First-principles data

triclinic InGa2AlSb4 [P1], 56% unlike-species pairs, P1 ordering | rSCAN (remark: doubtful: it includes the strain energy of another functional's geometry) | E_f -0.23 eV/atom
rhombohedral GeBiSbS4 [R3m] | rVV10 | E_f -0.39 eV/atom
rhombohedral NaCu3O2 [R-3m] | MACE-MPA-0 (machine-learned potential) | E_f -0.73 eV/atom
trigonal Sb2GaP2As [P3m1] | DFT-PBE (remark: doubtful: it relaxed to a cell whose proportions differ from the given one's by over 8%) | E_f 0.08 eV/atom
tetragonal La2YAl3O9 [P4/mmm] | MACE-MPA-0 (machine-learned potential) | E_f -3.42 eV/atom
monoclinic AlIn5NAs5 [Pm] | revTPSS (remark: doubtful: it includes the strain energy of another functional's geometry) | E_f -0.07 eV/atom
monoclinic Nb3V3S8 [Pm] | DFT-PBEsol | E_f -1.19 eV/atom
tetragonal HfTaNb2N4 [P4/mmm] | DFT-PBEsol | E_f -1.37 eV/atom
tetragonal TaNi2 [I4/mmm] | DFT-PBEsol | E_f -0.35 eV/atom
orthorhombic ordered AgCl0.6I0.4 [Immm] | DFT-PBEsol | E_f -0.36 eV/atom
YNbO4 [P-4m2] | DFT-PBE (remark: doubtful: it includes the strain energy of another functional's geometry) | E_f -2.94 eV/atom
trigonal SnTiSSe3 [P3m1] | PBE+D3(BJ) | E_f -0.76 eV/atom
W2MnNi3Ga2 [Pn-3m] | DFT-PBE | E_f 0.01 eV/atom
rhombohedral Ge2BiInTe5 [R3m] | rev-vdW-DF2 | E_f -0.16 eV/atom
orthorhombic TiSn3O8 [C222] | DFT-r2SCAN (remark: doubtful: it includes the strain energy of another functional's geometry) | E_f -2.21 eV/atom
hexagonal LiNbNCl [P-6m2] | DFT-PBE (remark: doubtful: it includes the strain energy of another functional's geometry) | E_f -0.86 eV/atom
tetragonal GaVO4 [P-421m] | DFT-PBE | E_f -1.96 eV/atom
orthorhombic La2Ni2GaAs [Imm2] | DFT (LDA) (remark: doubtful: it includes the strain energy of another functional's geometry) | E_f -0.79 eV/atom
HfSSe, sheet | DFT-PBEsol | E_f -1.26 eV/atom
orthorhombic TaAlB4 [Pmmm] | r2SCAN+SOC (remark: doubtful: it includes the strain energy of another functional's geometry) | E_f -0.32 eV/atom
Ba2La2CuO6 [I4/mmm] | vdW-DF-C09 (remark: doubtful: it includes the strain energy of another functional's geometry) | E_f -2.81 eV/atom
tetragonal BaSrIrO4 [I4mm] | vdW-DF-C09 (remark: doubtful: it includes the strain energy of another functional's geometry) | E_f -2.37 eV/atom
monoclinic InAlPAs [Cc] | DFT-PBEsol | E_f -0.35 eV/atom
rhombohedral Hf2Nb2N3 [R3m] | optB88-vdW (remark: doubtful: it includes the strain energy of another functional's geometry) | E_f -1.24 eV/atom